{"compound": "ordered Sb2Te0.5Se2.5", "space_group": "Pmn2_1, no. 31", "method": "r²SCAN+rVV10", "volume [Å³/atom]": 28.6}
{"compound": "CaCd3OHS3Cl", "space_group": "Pmc2_1, no. 26", "method": "HSE06+D3", "volume [Å³/atom]": 21.1}
{"compound": "Co2ZrLuSi2", "space_group": "P2_1/m, no. 11", "method": "r2SCAN", "volume [Å³/atom]": 15.3}
{"compound": "Al6Mg4O12S", "space_group": "I-43m, no. 217", "method": "r2SCAN", "volume [Å³/atom]": 13.6}